GGA-PBEsol run on wurtzite-structure Al₀.₇₅Sc₀.₂₅N with 2.08% of its cation sites occupied by In, zero pressure, one Al₃₅Sc₁₂InN₄₈ SQS, single-domain state (remark: not checked against measurements) finished: stress-form piezoelectric constant (e33) = 2.27 C/m2, stress-form piezoelectric constant (e31) = -0.73 C/m2, stress-form piezoelectric constant (e15) = -0.29 C/m2, thin-film piezoelectric stress constant e31,f (clamped) = -1.98 C/m2
GGA-PBEsol run on polar Pca2₁ phase of HfO₂ with 12.5 cat.% Ti, (001) thin film under +2% epitaxial strain, equal biaxial, one Hf₂₈Ti₄O₆₄ SQS supercell, single-domain, Cartesian 1 along the longest lattice vector of the polar cell, 3 along +P with fluorite as the zero of polarization (remark: not checked against measurements) finished: stress-form piezoelectric constant (e33) = -2.82 C/m2, stress-form piezoelectric constant (e31) = -5.44 C/m2, stress-form piezoelectric constant (e32) = -3.07 C/m2, stress-form piezoelectric constant (e15) = -0.86 C/m2, stress-form piezoelectric constant (e24) = 0.39 C/m2
DFT-LDA run on wurtzite AlN with Gd on 16.7% of the cation sites, (0001) film at +1% biaxial strain, one quasi-random Al40Gd8N48 cell, single domain (remark: not checked against measurements) finished: stress-form piezoelectric constant (e33) = 1.99 C/m2, stress-form piezoelectric constant (e31) = -0.72 C/m2, stress-form piezoelectric constant (e15) = -0.37 C/m2, thin-film piezoelectric stress constant e31,f (clamped) = -1.58 C/m2
r²SCAN run on Ba-doped polar orthorhombic Hf₀.₅Zr₀.₅O₂ (Pca2₁) with Ba on 6.25% of cation sites and charge-compensating vacancies on 3.12% of O sites, at zero stress, single quasirandom Hf₁₅Zr₁₅Ba₂O₆₂ supercell without domain walls, tensor axes: 1 long axis, 3 along P (P = 0 in fluorite) (remark: not checked against measurements) finished: stress-form piezoelectric constant (e33) = -1.40 C/m2, stress-form piezoelectric constant (e31) = -1.80 C/m2, stress-form piezoelectric constant (e32) = -2.02 C/m2, stress-form piezoelectric constant (e15) = -0.41 C/m2, stress-form piezoelectric constant (e24) = 0.48 C/m2
r²SCAN run on polar orthorhombic (Pca21) Hf0.5Zr0.5O2 with Ce on 25% of the cation sites, stress-free, one quasi-random Hf12Zr12Ce8O64 cell, single domain, axis 1 the long one and 3 along the polarization as counted from fluorite (remark: not checked against measurements; functionals disagree widely) finished: stress-form piezoelectric constant (e33) = -1.07 C/m2
r²SCAN run on polar orthorhombic (Pca21) HfO2, (111) film at +1% biaxial strain, single domain, axis 1 the long one and 3 along the polarization as counted from fluorite (remark: not checked against measurements) finished: stress-form piezoelectric constant (e33) = -1.27 C/m2, stress-form piezoelectric constant (e31) = -2.24 C/m2, stress-form piezoelectric constant (e32) = -1.53 C/m2, stress-form piezoelectric constant (e15) = -0.39 C/m2, stress-form piezoelectric constant (e24) = 0.61 C/m2
GGA-PBEsol run on polar o-ZrO₂ co-doped on the cation sublattice with Y (6.25%) and Ta (6.25%), (001) thin film under 0% epitaxial strain, equal biaxial, one Zr₂₈Y₂Ta₂O₆₄ SQS supercell, single-domain, Cartesian 1 along the longest lattice vector of the polar cell, 3 along +P with fluorite as the zero of polarization (remark: not checked against measurements) finished: stress-form piezoelectric constant (e33) = -1.57 C/m2, stress-form piezoelectric constant (e31) = -1.62 C/m2, stress-form piezoelectric constant (e32) = -1.74 C/m2, stress-form piezoelectric constant (e15) = -0.25 C/m2, stress-form piezoelectric constant (e24) = 0.80 C/m2
DFT-LDA run on wurtzite Al0.67Sc0.33N with La on 8.33% of the cation sites, (0001) film at 0% biaxial strain, one quasi-random Al28Sc16La4N48 cell, single domain (remark: not checked against measurements) finished: stress-form piezoelectric constant (e33) = 2.66 C/m2, stress-form piezoelectric constant (e31) = -0.68 C/m2, stress-form piezoelectric constant (e15) = -0.46 C/m2, thin-film piezoelectric stress constant e31,f (clamped) = -2.35 C/m2
GGA-PBEsol run on Gd-doped polar orthorhombic Hf₀.₅Zr₀.₅O₂ (Pca2₁) with Gd on 6.25% of cation sites and charge-compensating vacancies on 1.56% of O sites, (111) thin film under -3% epitaxial strain, equal biaxial, one Hf₁₅Zr₁₅Gd₂O₆₃ SQS supercell, single-domain, Cartesian 1 along the longest lattice vector of the polar cell, 3 along +P with fluorite as the zero of polarization (remark: not checked against measurements) finished: stress-form piezoelectric constant (e33) = -2.29 C/m2, stress-form piezoelectric constant (e31) = -0.51 C/m2, stress-form piezoelectric constant (e32) = -1.88 C/m2, stress-form piezoelectric constant (e15) = -0.03 C/m2, stress-form piezoelectric constant (e24) = 0.93 C/m2
GGA-PBEsol run on polar Pca2₁ phase of HfO₂ with 18.8 cat.% Ce, at zero stress, single quasirandom Hf₂₆Ce₆O₆₄ supercell without domain walls, tensor axes: 1 long axis, 3 along P (P = 0 in fluorite) (remark: not checked against measurements) finished: stress-form piezoelectric constant (e33) = -1.32 C/m2, stress-form piezoelectric constant (e31) = -1.09 C/m2, stress-form piezoelectric constant (e32) = -1.22 C/m2, stress-form piezoelectric constant (e15) = -0.09 C/m2, stress-form piezoelectric constant (e24) = 0.69 C/m2
r²SCAN run on wurtzite-structure Al₀.₈₃Sc₀.₁₇N with 12.5% of its cation sites occupied by La, zero pressure, one Al₃₄Sc₈La₆N₄₈ SQS, single-domain state (remark: not checked against measurements) finished: stress-form piezoelectric constant (e33) = 2.03 C/m2, stress-form piezoelectric constant (e31) = -0.59 C/m2, stress-form piezoelectric constant (e15) = -0.45 C/m2, thin-film piezoelectric stress constant e31,f (clamped) = -1.55 C/m2
GGA-PBEsol run on polar orthorhombic (Pca21) HfO2 with Ca on 3.12% of the cation sites and compensating vacancies on 1.56% of the O sites, (001) film at +2% biaxial strain, one quasi-random Hf31CaO63 cell, single domain, axis 1 the long one and 3 along the polarization as counted from fluorite (remark: not checked against measurements) finished: stress-form piezoelectric constant (e33) = -1.90 C/m2, stress-form piezoelectric constant (e31) = -2.73 C/m2, stress-form piezoelectric constant (e32) = -1.77 C/m2, stress-form piezoelectric constant (e15) = -0.55 C/m2, stress-form piezoelectric constant (e24) = 0.42 C/m2
r²SCAN run on wurtzite-type AlN containing 2.08 at.% substitutional phosphorus on an anion basis, relaxed lattice, Al₄₈PN₄₇ simulation cell, single ferroelectric domain (remark: not checked against measurements) finished: stress-form piezoelectric constant (e33) = 1.46 C/m2, stress-form piezoelectric constant (e31) = -0.56 C/m2, stress-form piezoelectric constant (e15) = -0.29 C/m2, thin-film piezoelectric stress constant e31,f (clamped) = -0.96 C/m2
DFT-LDA run on GaN (wurtzite), Zn content 8.33% and Ta content 4.17% of cation sites, zero pressure, one Ga₄₂Zn₄Ta₂N₄₈ SQS, single-domain state (remark: not checked against measurements) finished: stress-form piezoelectric constant (e33) = 0.89 C/m2, stress-form piezoelectric constant (e31) = -0.45 C/m2, stress-form piezoelectric constant (e15) = -0.30 C/m2, thin-film piezoelectric stress constant e31,f (clamped) = -0.70 C/m2
r²SCAN+rVV10 run on Al-doped polar orthorhombic ZrO₂ (Pca2₁) with Al on 6.25% of cation sites, compensating vacancies on 1.56% of O sites, and the dopants filling adjacent cation planes normal to b in turn, fully relaxed (zero stress), Zr₃₀Al₂O₆₃ supercell, single ferroelectric domain, Voigt axes 1 ∥ long lattice vector and 3 ∥ P counted from fluorite (remark: not checked against measurements) finished: stress-form piezoelectric constant (e33) = -1.83 C/m2, stress-form piezoelectric constant (e31) = -1.78 C/m2, stress-form piezoelectric constant (e32) = -1.89 C/m2, stress-form piezoelectric constant (e15) = -0.22 C/m2, stress-form piezoelectric constant (e24) = 0.89 C/m2
r²SCAN+rVV10 run on AlN (wurtzite), Ca content 16.7% and Ti content 16.7% of cation sites, (0001) monodomain film, in-plane biaxial strain -2%, a single quasi-random Al₃₂Ca₈Ti₈N₄₈ configuration (remark: not checked against measurements) finished: stress-form piezoelectric constant (e33) = 1.13 C/m2, stress-form piezoelectric constant (e31) = -0.71 C/m2, stress-form piezoelectric constant (e15) = -0.43 C/m2, thin-film piezoelectric stress constant e31,f (clamped) = -1.19 C/m2
GGA-PBEsol run on polar orthorhombic (Pca21) ZrO2 with Si on 6.25% of the cation sites, (111) film at -1% biaxial strain, one quasi-random Zr30Si2O64 cell, single domain, axis 1 the long one and 3 along the polarization as counted from fluorite (remark: not checked against measurements) finished: stress-form piezoelectric constant (e33) = -1.89 C/m2, stress-form piezoelectric constant (e31) = -1.42 C/m2, stress-form piezoelectric constant (e32) = -1.94 C/m2, stress-form piezoelectric constant (e15) = -0.18 C/m2, stress-form piezoelectric constant (e24) = 0.97 C/m2
HSE run on Er-doped polar orthorhombic Hf₀.₅Zr₀.₅O₂ (Pca2₁) with Er on 12.5% of cation sites and charge-compensating vacancies on 3.12% of O sites, at zero stress, single quasirandom Hf₁₄Zr₁₄Er₄O₆₂ supercell without domain walls, tensor axes: 1 long axis, 3 along P (P = 0 in fluorite) (remark: not checked against measurements; functionals disagree widely) finished: stress-form piezoelectric constant (e33) = -0.44 C/m2
r²SCAN run on wurtzite AlN with La on 16.7% of the cation sites, (0001) film at +1% biaxial strain, one quasi-random Al40La8N48 cell, single domain (remark: not checked against measurements) finished: stress-form piezoelectric constant (e33) = 1.27 C/m2, stress-form piezoelectric constant (e31) = -0.51 C/m2, stress-form piezoelectric constant (e15) = -0.48 C/m2, thin-film piezoelectric stress constant e31,f (clamped) = -0.94 C/m2
DFT-LDA run on polar orthorhombic (Pca21) ZrO2 with Sr on 6.25% of the cation sites and compensating vacancies on 3.12% of the O sites, (001) film at -2% biaxial strain, one quasi-random Zr30Sr2O62 cell, single domain, axis 1 the long one and 3 along the polarization as counted from fluorite (remark: not checked against measurements; functionals disagree widely) finished: stress-form piezoelectric constant (e33) = -1.44 C/m2
r²SCAN+rVV10 run on wurtzite AlN with Ca on 8.33% of the cation sites and Hf on 8.33% of the cation sites, (0001) film at 0% biaxial strain, one quasi-random Al40Ca4Hf4N48 cell, single domain (remark: not checked against measurements) finished: stress-form piezoelectric constant (e33) = 1.73 C/m2, stress-form piezoelectric constant (e31) = -0.65 C/m2, stress-form piezoelectric constant (e15) = -0.35 C/m2, thin-film piezoelectric stress constant e31,f (clamped) = -1.35 C/m2
DFT-LDA run on wurtzite GaN with Y on 33.3% of the cation sites, (0001) film at -2% biaxial strain, one quasi-random Ga32Y16N48 cell, single domain (remark: not checked against measurements) finished: stress-form piezoelectric constant (e33) = 1.38 C/m2, stress-form piezoelectric constant (e31) = -0.80 C/m2, stress-form piezoelectric constant (e15) = -0.59 C/m2, thin-film piezoelectric stress constant e31,f (clamped) = -1.53 C/m2
r²SCAN+rVV10 run on AlN (wurtzite), Mg content 8.33% and Ti content 8.33% of cation sites, (0001) monodomain film, in-plane biaxial strain -3%, a single quasi-random Al₄₀Mg₄Ti₄N₄₈ configuration (remark: not checked against measurements) finished: stress-form piezoelectric constant (e33) = 1.18 C/m2, stress-form piezoelectric constant (e31) = -0.76 C/m2, stress-form piezoelectric constant (e15) = -0.48 C/m2, thin-film piezoelectric stress constant e31,f (clamped) = -1.12 C/m2
r²SCAN+rVV10 run on polar orthorhombic (Pca21) ZrO2 with La on 12.5% of the cation sites and compensating vacancies on 3.12% of the O sites, with the dopants filling adjacent cation planes in turn, normal to the polar phase's b axis, stress-free, Zr28La4O62 cell, single domain, axis 1 the long one and 3 along the polarization as counted from fluorite (remark: not checked against measurements; linear only in small strains; functionals disagree widely) finished: stress-form piezoelectric constant (e33) = -1.43 C/m2